DFT-PBEsol run on Pd4ScAs2 (P42/mnm), (001) slab, 4.0-Å-thick slab finished: specific surface energy = 1.3 J/m²
DFT-HSE06 run on AlCd2AgS4 (I-42m), (100) slab, 14.3-Å-thick slab finished: specific surface energy = 0.6 J/m²